With r2SCAN, we obtain for rhombohedral BiMg$_{2}$O$_{6}$Sb [R3] a powder d of 2.33 pm/V, a largest d with pump and harmonic polarised alike of 3.94 pm/V and a Miller ratio of 0.057 pm/V.

Calculations on monoclinic Se$_{5}$Te [C2] with r2SCAN yield a powder d of 170 pm/V, a largest d with pump and harmonic polarised alike of 261 pm/V and a Miller ratio of 0.102 pm/V.

With r2SCAN, we obtain for gamma-selenium(IV) oxide a powder d of 5.57 pm/V, a largest d with pump and harmonic polarised alike of 8.69 pm/V and a Miller ratio of 0.211 pm/V.

Calculations on rhombohedral CdZnSe$_{2}$ (cadmium zinc selenide) [R3m] with r2SCAN yield a powder d of 22.7 pm/V, a largest d with pump and harmonic polarised alike of 42.3 pm/V and a Miller ratio of 0.133 pm/V.

With r2SCAN, we obtain for monoclinic Hf$_{3}$SnO$_{8}$ (hafnium tin oxide) [P2] a powder d of 0.32 pm/V, a largest d with pump and harmonic polarised alike of 0.45 pm/V and a Miller ratio of 0.009 pm/V.

Calculations on triclinic Ga$_{2}$SeTe$_{3}$Zn [P1] with r2SCAN yield a powder d of 71.1 pm/V, a largest d with pump and harmonic polarised alike of 114 pm/V and a Miller ratio of 0.162 pm/V.

With r2SCAN, we obtain for Sc2P3N7 [P-421m] a powder d of 0.76 pm/V, a largest d with pump and harmonic polarised alike of 1.03 pm/V and a Miller ratio of 0.008 pm/V.

With r2SCAN, we obtain for monoclinic InGaTe$_{3}$ (indium gallium telluride) [Cc] a powder d of 142 pm/V, a largest d with pump and harmonic polarised alike of 277 pm/V and a Miller ratio of 0.223 pm/V.